Simulation summary

formula & space group & theory & formation energy [eV/atom] \\
\hline
Sr$_{2}$CO$_{4}$ & Pnma & r2SCAN+rVV10 & -2.62 \\
thallium yttrium bismuth oxide (TlY$_{2}$BiO$_{7}$) & C222$_{1}$ & DFT (r2SCAN) & -2.24 \\